DFT results

According to DFT (LDA), a neutral vacancy on the yttrium sublattice in N2 O1 Ta1 Y1 (Pmc2_1, no. 26) (40-atom cell, chemical potentials of the pure elements) (remark: doubtful: it includes the strain energy of another functional's geometry) has a formation energy of 10.40 eV.

According to DFT (PBEsol), a neutral boron interstitial in C1 N4 Zr5 (Immm, no. 71) (30-atom cell, chemical potentials of the pure elements) has a formation energy of 3.84 eV.

According to DFT (r2SCAN), a neutral vacancy on the hafnium sublattice (site 1 of 2) in C5 Hf2 Nb2 Ti1 (R3m, no. 160) (40-atom cell, chemical potentials of the pure elements) has a formation energy of 7.52 eV.

According to hybrid DFT (HSE06), a neutral oxygen interstitial in Pd4 V3 (P6/mmm, no. 191) (Pd-rich environment, 28 atoms per supercell) (remark: doubtful: it includes the strain energy of another functional's geometry) has a formation energy of -2.38 eV.

According to r²SCAN+D3(BJ), a neutral O vacancy (site 7 of 7) in Na2S2O7 (P-1) (44-atom cell, from the pure elements) has a formation energy of 2.55 eV.

According to DFT (PBEsol), neutral tantalum on the cobalt site (next to 8 Co, 2 Nb, 1 Ta and 1 W) in Co9 Nb1 Ta1 W1 (Amm2, no. 38) (24-atom cell, chemical potentials of the pure elements) has a formation energy of 1.47 eV.

According to DFT (LDA), a neutral O interstitial in TiCu2Ge (P4/mmm) (32-atom cell, from the pure elements) (remark: doubtful: it includes the strain energy of another functional's geometry) has a formation energy of -3.74 eV.

According to PET-OMAD-S (machine-learned potential), neutral silicon on the tin site in Ge10 Si1 Sn1 (P3m1, no. 156) (48-atom cell, chemical potentials of the pure elements) has a formation energy of -0.23 eV.